Calculated properties

Crystal, Symmetry, System, Theory, Remark, Result
"aqueous hydrolysis, with H₃PO₄ assisting, of the Si-O bond joining Si(CH₂Cl)(CH₃)₂ and OSiH₃ in a silylated-oxide or low-k-film cluster model", -, "3 further explicit waters, etchant at 1 mol/L, direct path with no adduct", r2SCAN-D4/SMD//B3LYP-D4, this method missed its lab check; the change with temperature is unreliable, decadic logarithm of the Eyring–Polanyi rate per bond in s⁻¹ at 80 °C with etchant at 1 mol dm⁻³ -3.9; decadic logarithm of the Eyring–Polanyi rate per bond in s⁻¹ at 160 °C with etchant at 1 mol dm⁻³ -2.6
the aqueous cleavage of the Si-Si bond of Si(SiH3)(OH)2-SiH3 (a cluster model of silicon) by OH⁻, -, "6 further explicit waters, etchant at 1 mol/L, associative path", r2SCAN-D4/SMD//B3LYP-D4, this method missed its lab check, "Gibbs free energy of the reactant complex relative to the separated reactants at 25 °C -30.3 kJ mol⁻¹; ΔG‡(TS1) relative to separated reactants (Si–O formation + 2 H transfers, 25 °C) 26.4 kJ mol⁻¹; Gibbs free energy at 25 °C of adduct intermediate Int1 referenced to the infinitely separated reactants 4.6 kJ mol⁻¹; G(TS2) − G(separated reactants) for the Si–Si bond-breaking step at 25 °C 12.5 kJ mol⁻¹; ΔG(separated reactants → Int2) at 25 °C, with the bond cleaved and a new substituent on the central atom -21.3 kJ mol⁻¹; Gibbs free energy of TS3 (H transfer) relative to the separated reactants at 25 °C -26.1 kJ mol⁻¹"
atomic O adsorbed on Rh(111) precovered with 1.3 hfac per nm², -, "1.57 nm² cell, hfac: hexafluoroacetylacetonate", rev-vdW-DF2, this method missed its lab check on clean surfaces; the clean surface's cell may differ in width, "change in adsorbate binding energy from the clean surface (positive = weakened, negative = strengthened) 0.05 eV"
ZrC, Fm-3m, "Re migration by the vacancy mechanism, on Zr's site, paired with a vacancy of Zr", PBEsol on r2SCAN geometries, not checked against measurements; a lower path may be missing; activation energies built on it missed their lab check, "E_m (3D) 5.17 eV; peak energy of the highest impurity–vacancy exchange step, measured from the most strongly bound impurity–vacancy pair 5.17 eV"
HfZrO4, Pc, "Ag on Hf's site, polar orthorhombic phase, Hf and Zr in alternate (001) planes, charge -2, spin 1/2, about C1 symmetry, nucleus: O with 1 Hf at 2.12 Å, 2 Zr at 2.14 to 2.21 Å and 1 Ag at 2.28 Å, 2.28 Å from the atom with the most spin", r2SCAN on HSE06 geometries, -, ¹⁷O quadrupole coupling constant -0.97 MHz; Voronoi spin population of the atom 0.100 electrons
amorphous Ga-Zn oxide (Ga:Zn = 1:1), -, "O atom (bonded to 2 Ga and 1 Zn; 3.14 Å from the defect) at an O vacancy (charge 0; the missing O was bonded to 2 Ga and 1 Zn; nearest metals Ga at 1.4 Å, Zn at 1.9 Å, Ga at 2.0 Å, Ga at 3.3 Å and Ga at 3.4 Å)", r2SCAN, such values missed their lab check; a learned potential made the glass, ¹⁷O C_Q 4.96 MHz; quadrupolar asymmetry parameter η_Q 0.39
"(100)-oriented germanium (2×1 surface, 1 OH + 1 H on each dimer, all OH on one side of the dimer row)", -, "etch step (*Ge)2(*GeH)Ge(OH) + H2O(g) + H2O(g) → (*Ge)(*GeH)Ge(OH)2 + *GeH + H2O(g) (H2O breaking the Ge-Ge back bond, with a second H2O as the proton's relay), at the Ge that starts bonded to O at 1.80, Ge at 2.44, Ge at 2.45 and Ge at 2.52 Å, whose 2.45 Å bond breaks, 1.28 nm² cell", HSE06-D3(BJ)//r2SCAN+rVV10, "its k-points omit Γ, so the gap may be too wide", "calculated band gap of the thin slab before the reaction step, including surface states 1.77 eV; HOMO level of the slab before the etch step (E_vac = 0) -5.31 eV; LUMO level of the slab before the etch step (E_vac = 0) -3.54 eV; calculated band gap of the thin slab at the transition state, including surface states 1.66 eV; calculated thin-slab band gap including surface states after the reaction step and removal of any gaseous product 1.77 eV; highest occupied energy level of the slab relative to vacuum after the reaction step and removal of any gaseous product -5.35 eV"
Ru(0001) surface with a monolayer of hydrogen adsorbed at fcc hollow sites, -, "C atom (in C12H33HfN4, which has no bond to the surface; bonded to 2 H, N and C; C-N 1.46 Å, C-C 1.51 Å) of reacted Hf(NEtMe)4 (turned into C12H33HfN4 (with H from the slab, with no bond to the surface)), coverage 0.63 per nm²", r2SCAN ΔSCF on r2SCAN+rVV10 geometries, not checked against measurements; other products may be lower, "initial-state part of the C 1s shift (relative to C bonded to 2 H, N and C in gaseous Hf(NEtMe)4, after adding the adsorbate-free surface's work function) 1.62 eV"
dissociation of adsorbed MoBr₄ into MoBr₃* and Br* on Si-terminated MoSi₂(112) (tetragonal phase) bearing 6.5 CH₃ per nm², -, 1.24 nm² cell, RPBE//rev-vdW-DF2, "the layer has a lower arrangement that the search missed; the surface itself rearranges; the layer rearranges into a higher form than its reference, and a lower one may exist; may include a further rebuilding of the surface", transition-state energy relative to the gas-phase reactant 3.84 eV
CdTe (cadmium telluride), F4̄3m, "Al on Cd's site at the Cd core of the Frank partial of interstitial type, Burgers vector 1/3⟨111⟩, line along ⟨110⟩, fault plane (111), lowest core structure found, one defect per 18.5 Å of line", HSE06 on r2SCAN geometries, "the same calculation in r2SCAN missed its lab check in Si; includes the potential of a charged line, which depends on the cell", binding energy to the dislocation in charge state +1 (positive = attractive) 0.56 eV
adsorbate-free Co(0001), -, "C atom (bonded to 3 H and N; one of 2 alike) of intact adsorbed 1,3-dimethylimidazol-2-ylidene, coverage 1.19 per nm²", RPBE ΔSCF on r2SCAN+rVV10 geometries, "its lab check passed, but had no case like this; the hole is probably overscreened in this small cell", "E_B(C 1s) (E_F = 0, calibrated to one experimental line) 285.93 eV"
baddeleyite (zirconia), -, "(Ti_Zr + V_O) complex, charge +1, spin 1/2, on the O site with 3 Zr at a mean 2.09 Å, about C1 symmetry, nucleus: O with 1 Ti at 2.02 Å and 3 Zr at 2.15 to 2.27 Å, 2.02 Å from the atom with the most spin", HSE06, -, ¹⁷O HFC principal value A_ii (lowest in magnitude) 2.61 MHz; principal component of A(¹⁷O) with the second-largest magnitude 3.05 MHz; ¹⁷O A-tensor eigenvalue of largest magnitude -6.31 MHz; A_iso^core(¹⁷O) 0.84 MHz
aqueous [Au(SO4)(OH)]²⁻, -, "linear, singlet, ligand bound by 1 sulfuryl O; ligand, in any protonation state: sulfate", B3LYP-D4/C-PCM with no outer waters, -, highest ν_harm 3783 cm⁻¹
bare GaAs(110) surface, -, "N atom (in C6H18N3Ti; bonded to 2 C and Ti; one of 2 alike) of the adsorbed product of the step Ti(NMe2)4 → Ti(NMe2)3* + NMe2*, coverage 0.74 per nm²", r2SCAN on r2SCAN+rVV10 geometries, the product may have lower forms, N Bader charge (ground state) -1.23 e; initial-state ΔBE(N 1s) range across like atoms (max − min) 0.06 eV
reaction CH₃OH* → CH₃O* + H* on Si-terminated ZrSi₂(021) (axes c < a < b), -, -, rev-vdW-DF2, this method missed its lab check, activation energy (E_a) relative to the adsorbed reactant state 0.36 eV; transition-state energy relative to the gas-phase reactant -0.38 eV
amorphous In-Zn oxide (In:Zn = 2:1), -, "In atom (bonded to 6 O; 2.58 Å from the defect) at an O vacancy with one H 4.4 Å away (charge -1; as H on metal; the missing O was bonded to 2 In and 2 Zn; the metals nearest to the vacant site are In at 1.8 Å, In at 2.0 Å, Zn at 2.2 Å, Zn at 3.2 Å and In at 3.5 Å)", r2SCAN, "not checked against measurements; a learned potential made the glass; the structure isn't a minimum in HSE06; it may ionize in a larger cell; metals trap two of the electrons, and in HSE06 such forms are almost never as stable as charge +1; without the cell's charged background, about 0.2 eV higher per unit of positive charge; with the core hole its sign may differ", "initial-state In 1s core-level binding energy shift relative to the In average in the defect-free film 0.03 eV; ΔE_B(In 1s, initial state) with respect to the same site in the defect-free cell -0.09 eV"
amorphous ternary oxide containing indium and gallium in a mole ratio of 1 to 2, -, "O atom (bonded to 3 Ga; 2.83 Å from the defect) at an O vacancy holding two H (charge 0; as two H on metals; the missing O was bonded to 3 Ga; nearest metals Ga at 1.9 Å, Ga at 2.3 Å, Ga at 2.7 Å, Ga at 3.0 Å and Ga at 3.3 Å)", r2SCAN, not checked against measurements; a learned potential made the glass; includes a lasting rearrangement of the glass; with the core hole its sign may differ, "initial-state O 1s core-level binding energy shift relative to the O average in the defect-free film 0.34 eV; ΔE_B(O 1s, initial state) with respect to the same site in the defect-free cell 0.13 eV"
the gas-phase ligand exchange Ni(tmeda)Cl2 + SiH(CH3)3 → NiH(tmeda)Cl + SiCl(CH3)3, -, tmeda: tetramethylethylenediamine, ωB97X-D3(BJ), -, entropy of activation along the spin-triplet route from free reactants at 298 K (1 bar standard state) -191.9 J/(mol K); zero-point vibrational energy (ZPVE) contribution to the enthalpy of activation from the isolated reactants on the triplet surface 3.8 kJ mol⁻¹
protolytic elimination of CH₄ from AlH(CH₃O)(CH₃) + CH₃OH to form AlH(CH₃O)₂ in the gas phase, -, -, transition-state theory with Eckart tunneling on PW6B95-D3(BJ)//ωB97X-D3(BJ), "the same calculation in ωB97M-V missed its lab check on rates; overstated, as the saddle lies below the reactants", common logarithm of the high-pressure limiting rate coefficient in cm³ molecule⁻¹ s⁻¹ at 100 °C -13.2; common logarithm of the high-pressure limiting rate coefficient in cm³ molecule⁻¹ s⁻¹ at 200 °C -13.5; common logarithm of the high-pressure limiting rate coefficient in cm³ molecule⁻¹ s⁻¹ at 300 °C -13.6; common logarithm of the high-pressure limiting rate coefficient in cm³ molecule⁻¹ s⁻¹ at 400 °C -13.7
GaAlSb2, P-4m2, "B on Sb's site, an ordered alloy", r2SCAN+rVV10 with HSE06 band edges + a hydrogenic model with r2SCAN's band mass, "spin-orbit coupling matters here, and is left out", acceptor ionization energy (0/−1) 0.02 eV; (0/−1) defect level below the bottom of the conduction band 1.07 eV; (−1/−2) defect level above the top of the valence band 0.09 eV; (−1/−2) defect level below the bottom of the conduction band 1.01 eV
gas-phase ligand exchange TaH3Cp2 + Zn(C2H5)2 → TaH2(C2H5)Cp2 + ZnH(C2H5), -, -, PW6B95-D3(BJ)//ωB97X-D3(BJ), "not checked against measurements; part of the path wasn't followed, so the barrier may be higher", 298 K enthalpy of the transition structure on the singlet PES relative to infinitely separated reactants 69.3 kJ mol⁻¹
CHC(O)O* → CHCO* + O* on Ir(100), -, -, r2SCAN+rVV10//rev-vdW-DF2, not checked against measurements, "reaction energy E_rxn, non-interacting separate adsorbates 0.13 eV"
InP (indium phosphide), -, "(Se_P + V_In) complex, charge -1, spin 1/2, about Cs symmetry, nucleus: Se with 3 In at 2.64 to 2.66 Å, part of the defect, 4.17 Å from the atom with the most spin", HSE06, the isotropic part lacks core polarization; in a test radical the isotropic part was over 25% off the all-electron value, ⁷⁷Se isotropic hyperfine constant a_iso 1.88 MHz; anisotropic ⁷⁷Se hyperfine coupling constant b (A∥ = a + 2b) 1.57 MHz
SiHCl₃ on Co/Si-terminated CoSi(100) at an EtCp precoverage of 1.9 per nm², -, 1.56 nm² cell, r2SCAN+rVV10//rev-vdW-DF2, the same calculation in rev-vdW-DF2 missed its lab check on clean surfaces; it may split as it lands; the slab's lower magnetic state isn't used, ΔE_ads (negative for stable adsorption) -0.66 eV
4H-SiC, P63mc, "C on Si's site next to F on C's site, on the hexagonal site of Si and the quasi-cubic site of C, net spin 0 μB at charge +1 and 1 μB at charge 0", DD-r2SCAN, may be a broken-symmetry spin state; such values missed their lab check, Franck–Condon relaxation energy in charge state +1 after a vertical transition from charge state 0 0.77 eV; Franck–Condon relaxation energy in charge state 0 after a vertical transition from charge state +1 0.79 eV
bare Pt(111), -, "N atom (bonded to 3 Pt of the surface) of adsorbed atomic N, coverage 0.94 per nm²", RPBE ΔSCF on r2SCAN+rVV10 geometries, not checked against measurements, XPS chemical shift of N 1s vs. N bonded to 3 H in NH₃(g) (adsorbate-free surface work function added) -2.47 eV
Q³ α-cristobalite SiO₂(101) surface (4.9 SiOH nm⁻²), -, "band of the scissor of CH2 bonded to C and Zn (one mode per cell) at the reacting site after the step Hf-O-H* + ZnEt2 → Hf-O-ZnEt* + C2H6 (earlier: HfCl4 binds at O-H and loses Cl as HCl, then H2O replaces the grafted group's Cl with OH, releasing HCl (three times)), 1.6 nm² cell", PBEsol, "not checked against measurements; another conformer than in r2SCAN+rVV10; the product may have lower forms; rough, from few k-points", "infrared band strength per cell, summed over the two in-plane axes 0.1 km/mol"
rutile SnO₂(110) fluorinated to a coverage of 9.3 F atoms/nm², -, "reaction Sn* + 4 F* + 3 SiI4(g) → Sn vacancy + SnFI3(g) + 3 SiFI3(g) at a top Sn atom (originally bonded to 5 O and 1 F), 1.29 nm² cell", RPBE//r2SCAN+rVV10, r2SCAN+rVV10 missed its lab check on which materials etch; sensitive to the slab's thickness, energy of the overall reaction per atom removed -0.68 eV
single Ir adatom at a type-A step edge (square microfacet) of Ti(0001), -, -, transition-state theory on PBEsol, "the same calculation in r2SCAN+rVV10 missed its lab check on barriers; the adatom is metastable, as it's lower once it enters or rearranges the surface; the program warned about an electronic state", rate constant k(25 °C) per path for terrace hops 1.5e+06 s⁻¹; rate constant k(100 °C) per path for terrace hops 2.5e+07 s⁻¹; rate constant k(250 °C) per path for terrace hops 6.5e+08 s⁻¹; rate constant k(400 °C) per path for terrace hops 4e+09 s⁻¹
bare monoclinic HfO2(-111), -, "reaction Si2H6 → SiH3* + SiH3* (dissociative adsorption), 1.31 nm² cell", r2SCAN+rVV10, this method missed its lab check on barriers; a barrierless path may exist; a higher saddle may lie on the way, "activation energy E_a measured from the adsorbed state 0.60 eV; saddle-point energy relative to the reactant asymptote -0.50 eV; reverse barrier 0.98 eV; overall barrier height, max(E_j − E_i) over all states i and later states j 0.60 eV"
O vacancy with 2 N in place of 2 O beside it near the interface of Al2O3 on GaN(0001), -, "0.8 Å into the amorphous Al2O3 from interface 1, the Ga face, (0001), of GaN against Al2O3", HSE06, one site in one model; involves a charge at which two N have bonded as N2 or its anion; the defect moves or rebonds away from this site; includes a wider rearrangement of the stack; this method missed its lab check, defect transition level (+4/+3) above E_V of GaN 1.06 eV; defect transition level (+3/0) above E_V of GaN 1.22 eV
amorphous In-Ga-Zn oxide (In:Ga:Zn = 3:1:1), -, "O atom (bonded to 1 In and 3 Zn; to 1 In and 2 Zn without the defect; 3.20 Å from the defect) at an O vacancy holding one H (charge -1; as H on metal; the missing O was bonded to 2 In and 2 Zn; nearest metals Zn at 1.7 Å, In at 2.2 Å, Zn at 2.3 Å, In at 2.6 Å and Zn at 3.7 Å)", HSE06 on r2SCAN geometries, "such values missed their lab check; a learned potential made the glass; it may ionize in a larger cell; metals trap two of the electrons, and in HSE06 such forms are almost never as stable as charge +1", ¹⁷O C_Q -2.59 MHz